First-principles data

* IrO2 (P42/mnm), F trapped at a vacancy of Ir, F next to 2 Ir and 1 O, host O displaced off the lattice sites: DFT-r2SCAN Bader charge on F -0.57 e, volume of the F atom's Bader basin 11.0 Å^3
* half-Heusler MgNiSb: RPBE (remark: not checked against measurements) G/A (ballistic) across (001) 0.692 ×10¹⁵ S/m², G/A (ballistic) across (110) 0.675 ×10¹⁵ S/m², G/A (ballistic) across (111) 0.710 ×10¹⁵ S/m², ballistic conductance per area, mean over all planes 0.693 ×10¹⁵ S/m²
* amorphous indium-zinc oxide (5:1 In:Zn), metal with a share of the trapped electrons at interstitial H (charge -1; with two electrons trapped on metals): HSE06 ΔSCF on r2SCAN geometries (remark: not checked against measurements; a learned potential made the glass; most sites may ionize in a larger cell; most sites include a lasting rearrangement of the glass; most sites are probably less stable than at charge +1) intersite spread in the chemical shift of the In 3d photoelectron binding energy (1σ, restricted to the 13 sites where that atom is In) 0.23 eV
* gas-phase reaction Ta(NEt2)5 → Ta(NHEt)(NEt2)4 + C2H4: transition-state theory on r2SCAN-D4//PBE0-D3(BJ) (remark: not checked against measurements) log10(k∞/s⁻¹) at 200 °C -17.9, log10(k∞/s⁻¹) at 300 °C -12.4, log10(k∞/s⁻¹) at 400 °C -8.6
* gas-phase ion-pair formation e⁻ + Me2SO2 → CH3SO2CH2⁺ (rearranged) + H⁻ + e⁻, parent molecule: dimethyl sulfone: r2SCAN-D4//ωB97X-D3(BJ) (remark: not checked against measurements) thermodynamic energy threshold E_thr at 0 K 11.15 eV
* SiHI3* → SiHI2* + I* on the Si-terminated (10-11) surface of hexagonal MoSi2: harmonic transition-state theory on rev-vdW-DF2 (remark: this method missed its lab check on barriers; the surface itself rearranges; an adsorbate has partly split; the saddle is mainly another motion than the bond's breaking; further bonds break past the saddle) base-10 logarithm of the per-site reverse rate constant in s⁻¹ at 300 °C and unit coverages -1.3
* Cu replacing Ni at the (110) twin boundary in NiSi with the MnP structure, one solute atom per 0.68 nm²: DFT-PBEsol (remark: not checked against measurements) segregation energy at the most stable site, relative to a substitutional site in bulk NiSi (negative = favorable segregation) -0.25 eV
* free-standing (100) slab of antipolar orthorhombic (Pbca) ZrO2 with 6 cation layers, indexed on a 10.1 × 5.3 × 5.1 Å cell, with 3 H2O taken up on each face per 27 Å² cell: HSE06 on r2SCAN+rVV10 geometries (remark: not checked against measurements; some molecules are loosely bound and turn easily; sensitive to the arrangement of H; the k-mesh can miss a band edge) ionisation energy I (mean of top and bottom faces) 7.31 eV, EA (average of both surfaces) 1.71 eV, calculated band gap E_g (counting any surface states) 5.60 eV
* rearranged form of bare β-Si3N4(0001), after replacing 2 N by 3 O at 4.0 places per nm², reaction 2 N(surface) + 3 H2O(g) → 3 O(surface) + 2 NH3(g), 1.50 nm² cell: r2SCAN+rVV10 (remark: not checked against measurements; a rebuilt layer, which a real surface needn't reach; its edge-sharing tetrahedra may be unusually reactive) mean reaction energy between zero coverage and this coverage -5.64 eV, interval-averaged reaction energy (coverage from 2.7/nm² to the current coverage) -5.61 eV
* OH-terminated α-cristobalite SiO2(101) with 4.9 single Si-OH groups per nm², band of the Hf-N stretch of N bonded to two C and Hf (mixed with the rock of CH3 bonded to N; one mode per cell) at the reacting site after the step O-Hf(C5H5)(NMe2)2* → O-HfH(C5H5)(NMe2)* + MeN=CH2 (earlier: HfCp(NMe2)3 binds at O-H and loses NMe2 as HNMe2), 1.6 nm² cell: rev-vdW-DF2 (remark: not checked against measurements; the product may have lower forms) surface-normal component of the infrared intensity per cell 2.2 km/mol
* gaseous MnI(CO)2⁺, cation of: dicarbonyliodomanganese: ωB97M-V//ωB97X-D3(BJ) spin degeneracy of the electronic ground state 6
* anatase TiO2:Al,P (1 Al and 1 P at Ti sites, 8-formula-unit cell), lowest arrangement found, stress-free, space group P1, the ideal anatase cell's axes a ≤ b: DFT-PBEsol (remark: not checked against measurements; the cell is polar, so this may be a frozen ferroelectric's response; includes local shifts around the defects) ionic polarization P_ion (nominal charges) 18.7 μC/cm2
* In-Ga-Zn oxide (amorphous, 4:2:3 metal atomic ratio), Zn atom (neighbours O at 1.95, 1.96, 2.04 and 2.17 Å; nearest metal Zn at 2.84 Å; 1.99 Å from the defect) at an O vacancy (charge +2; the missing O was bonded to 1 In, 1 Ga and 1 Zn; nearest metals Zn at 2.0 Å, Ga at 2.5 Å, In at 2.5 Å, Zn at 3.2 Å and Ga at 3.6 Å): LAK ΔSCF on r2SCAN geometries (remark: not checked against measurements; a learned potential made the glass; without the cell's charged background, about 0.2 eV higher per unit of positive charge) XPS chemical shift ΔE_b of the Zn 2p level relative to its mean in the defect-free film 1.15 eV
* free pair of neutral magnesium and zinc atoms, lowest electronic state found, positive if the Zn end is positive: scalar-relativistic r2SCAN dipole moment μ at an interatomic distance of 1.8 Å 0.53 D, dipole moment μ at an interatomic distance of 2 Å 0.39 D, dipole moment μ at an interatomic distance of 2.2 Å 0.26 D, dipole moment μ at an interatomic distance of 2.4 Å 0.15 D, dipole moment μ at an interatomic distance of 2.6 Å 0.05 D, dipole moment μ at an interatomic distance of 2.8 Å -0.03 D
* Mo(110) surface with a 1/2 ML (2×1) oxygen overlayer in threefold sites, Cl atom (in Cl4Si2; bonded to Si; one of 4 alike) of reacted Si2Cl6 (split into Cl4Si2 (on O) and 2 × Cl (on Mo)), coverage 0.89 per nm²: r2SCAN ΔSCF on r2SCAN+rVV10 geometries (remark: its lab check passed, but had no case like this; other products may be lower) Cl 2p3/2 core-level binding energy relative to E_F (calibrated against one experimental peak) 200.04 eV
* clean NiAl(110) slab, Cl atom (bonded to Mo, and to Al of the surface; one of 2 alike) of intact adsorbed MoO2Cl2, coverage 1.08 per nm²: r2SCAN on r2SCAN+rVV10 geometries ground-state QTAIM charge of Cl -0.73 e, Bader atomic charge q(Cl) in the core-hole final state, hole charge counted -0.09 e, adsorbate Bader electron gain in the core-hole state (overstates charge transfer) 0.56